Calculated properties

Task: estimate the r²SCAN result for an O atom (bonded to 1 In and 2 Ga; 3.41 Å from the defect) at an O vacancy holding one H (charge +1; as H on metal; the missing O was bonded to 1 In, 1 Ga and 1 Zn; nearest metals Zn at 1.8 Å, In at 2.0 Å, Ga at 2.5 Å, Ga at 3.3 Å and In at 3.7 Å) in amorphous InGaZnO4 generated with a cooling rate of 3 K/ps (remark: not checked against measurements; a learned potential made the glass; without the cell's charged background, about 0.2 eV higher per unit of positive charge; with the core hole its sign may differ).
Answer: initial-state O 1s core-level shift (CLS) from the mean O binding energy in the defect-free film 0.32 eV and O 1s BE shift (initial state only, same atom, defective minus pristine) -0.18 eV

Q: What does a mean-field microkinetic model on RPBE//rev-vdW-DF2 (worse than guessing on published processes) give for Ti5Si3-on-Ti5Si3(0001) thermal ALD (Si/Ti-terminated starting surface, TiI4 pulse then SiH2I2 pulse) (doses: 10 Pa for 2 s then 100 Pa for 10 s, with 5 s purges) (remark: this model missed its lab check; etching; that may be false, as this functional puts deposition too far uphill; the amount may depend on the film's assumed reach)?
A: The net Si GPC at 300 °C is -5.6 atoms/nm² and the net Ti GPC at 300 °C is -9.4 atoms/nm².

Q: What does r²SCAN give for a free-standing 0.71 nm thick (10-10) film of Ta2N (P-3m1) (8 atomic layers, both faces Ta-terminated and cut 0.89 Å above the next Ta layer) (remark: magnetic here, unlike the bulk, perhaps spuriously)?
A: The relaxed interlayer distance between layers 1 and 2 from the top is 0.796 Å, the relaxed interlayer distance between layers 2 and 3 from the top is 0.852 Å and the relaxed interlayer distance between layers 3 and 4 from the top is 0.889 Å.

Task: estimate the ωB97M-V//ωB97X-D3(BJ) result for the gas-phase reaction of Mo(CH2CHCHCH2)2 with H2O giving the oxidative-addition product MoH(CH2CHCHCH2)2(OH) (remark: this method missed its lab check on transition metals' reaction enthalpies).
Answer: enthalpy of reaction at 298 K -104.2 kJ/mol, reaction Gibbs free energy (T = 100 °C, p = 1 bar) -38.8 kJ/mol, reaction Gibbs free energy (T = 200 °C, p = 1 bar) -21.2 kJ/mol, reaction Gibbs free energy (T = 300 °C, p = 1 bar) -3.7 kJ/mol and reaction Gibbs free energy (T = 400 °C, p = 1 bar) 13.6 kJ/mol

Task: estimate the r²SCAN result for B solute at the Σ5 (310)[001] STGB in bcc W (interstitial site, solute coverage 3.15 atoms/nm²) (remark: the solute changed the boundary's structure).
Answer: shortest boron-tungsten distance 2.32 Å, Q_Bader of solute B -1.21 e and solute-induced expansion normal to the boundary (relative to the clean boundary) 0.08 Å

Q: What does LAK on r2SCAN geometries give for an O atom (bonded to 3 Ga at 1.83 to 1.89 Å) (the 3rd highest in coupling of 3 such) in amorphous Ga2O3 (defect-free, quenched sample 6) (remark: such values missed their lab check; a learned potential made the glass)?
A: The ¹⁷O QCC (C_Q) is 5.52 MHz.

Task: estimate the rev-vdW-DF2 result for the band of the symmetric C-H stretch of CH3 bonded to Si (3 modes per cell) at the reacting site before the step O-SiMe3* + MoO2Cl2 → O-MoO2Cl* + SiMe3Cl (earlier: SiMe3(NMe2) binds at O-H and loses NMe2 as HNMe2) on OH-terminated α-cristobalite SiO2(101) with 4.9 single Si-OH groups per nm² (computational cell 1.6 nm² in area).
Answer: average length of the stretching bonds 1.103 Å

Task: estimate the harmonic transition-state theory on r2SCAN+rVV10//rev-vdW-DF2 result for Al(CH3)2Cl* → Al(CH3)2* + Cl* on Al3Ta(110), Al-terminated, 3.6 N(CH3)2 nm⁻² precoverage (slab area 1.4 × 10⁻¹⁴ cm² per cell) (remark: the same calculation in rev-vdW-DF2 missed its lab check on clean surfaces' barriers; the layer rearranges into a higher form than its reference, and a lower one may exist; may be too fast, as any rise to the separated fragments isn't counted).
Answer: log10 of the forward rate constant in s⁻¹ at 200 °C 6.4, log10 of the forward rate constant in s⁻¹ at 300 °C 7.7, log10 of the forward rate constant in s⁻¹ at 400 °C 8.6 and log10 of the probability of reaction per impinging gas molecule at 300 °C, provided the layer does not block it -4.0

Task: estimate the r²SCAN result for an In atom (neighbours O at 2.18, 2.19, 2.22, 2.23 and 2.37 Å; H at 1.76 Å; nearest metal Ga at 3.11 Å; 1.76 Å from the defect) at interstitial H (charge -1; as H on metal; nearest metals In at 1.8 Å, Ga at 2.9 Å, Ga at 3.0 Å, Ga at 3.2 Å and Ga at 3.3 Å) in a-In-Ga-O (cation ratio In:Ga = 1:1) (remark: not checked against measurements; a learned potential made the glass; usually not the lowest form at this charge; without the cell's charged background, about 0.2 eV higher per unit of positive charge; with the core hole its sign may differ).
Answer: initial-state In 1s core-level shift (CLS) from the mean In binding energy in the defect-free film -0.51 eV and In 1s BE shift (initial state only, same atom, defective minus pristine) -0.74 eV

Q: What does RPBE on rescaled r2SCAN geometries give for cleavage fracture on (001) planes in NbP (I41md, no. 109) (isostructural with NbAs, split between atomic planes initially 1.91 Å apart, exposing Nb on one face and P on the opposite face) (remark: not checked against measurements; the clean faces are a reconstruction, which may need heat to form)?
A: The relaxed cleavage energy (sum over both faces, 1×1 cell) is 2.77 J/m^2.

Q: What does harmonic transition-state theory on r2SCAN+rVV10//rev-vdW-DF2 give for the splitting of adsorbed C2 into 2 adsorbed carbon atoms on the aluminum-terminated (10-11) face of Ni2Al3 (remark: the same calculation in rev-vdW-DF2 missed its lab check on barriers; the saddle has no imaginary mode on a rigid slab; a much lower path may exist)?
A: The log10 of the forward rate constant in s⁻¹ at 200 °C is -8.2, the log10 of the forward rate constant in s⁻¹ at 300 °C is -4.6, the log10 of the forward rate constant in s⁻¹ at 400 °C is -2.0 and the 300 °C reverse rate constant per site at unit coverages, log10(k/s⁻¹) is -19.2.

Task: estimate the r2SCAN with semicore states result for an O atom (bonded to 1 In and 2 Ga at 1.85 to 2.00 Å) in amorphous phase of In-Ga-Zn-O with 1:4:1 cation stoichiometry (pristine structure from quench run 3) (remark: such values missed their lab check; a learned potential made the glass).
Answer: ¹⁷O QCC (C_Q) 5.69 MHz

Task: estimate the r2SCAN+rVV10 on rev-vdW-DF2 geometries result for an ordered monolayer of the thiol C11H24S (R-SH → RS* + H*, R = undecyl, H* on a surface anion) on pristine (10-10) surface of wurtzite ZnO (packing density 3.98 molecules/nm², 2 per supercell) (remark: not checked against measurements).
Answer: ΔE_rxn per molecule (vs uncoated surface + gas, negative if favourable) -2.84 eV

Task: estimate the r2SCAN ΔSCF result for Ca on Y's site next to Si on Y's site in cubic Y2O3 (Ia-3) (charge 0, on the Y site with 6 O at 2.25 to 2.33 Å, atom: O with 1 Si at 1.67 Å, 2 Y at 2.53 to 2.55 Å and 1 Ca at 2.78 Å, 1.7 Å from the defect) (remark: such values missed their lab check).
Answer: O 1s binding energy shift with respect to the pristine bulk 0.76 eV, initial-state term of ΔEB(O 1s) (defective minus perfect crystal) 0.37 eV and core-hole screening component of the oxygen 1s XPS chemical shift vs. the defect-free crystal 0.39 eV

Q: What does r²SCAN give for O at an interstitial site in amorphous In-Ga-Zn oxide (In:Ga:Zn = 2:3:1 at. ratio) (site hosting a peroxide anion at net defect charge 0, cation–O distances 1.97 Å (Ga), 2.33 and 2.57 Å (both In) for one atom, 2.28 and 2.43 Å (both In) for the other) (remark: a learned potential made the glass; not checked against measurements, and a related check on crystals missed; one site in one model)?
A: The (0/2−) transition level above the valence band is 0.69 eV.

Q: What does r2SCAN+rVV10 give for the reaction O-BCl2* + H2O → O-BCl(OH)* + HCl (co-reactant's ligand exchange; following O-H* + BCl3 → O-BCl2* + HCl; the grafted B is bonded to one O of the surface) on hydroxylated α-Al2O3(0001) surface with 15.3 nm⁻² of bridging OH (simulation box cross-sectional area: 1.37 nm2)?
A: The change in outward dipole moment per cell from the pre-reaction to the post-reaction surface (any gaseous product removed) is -0.12 e Å.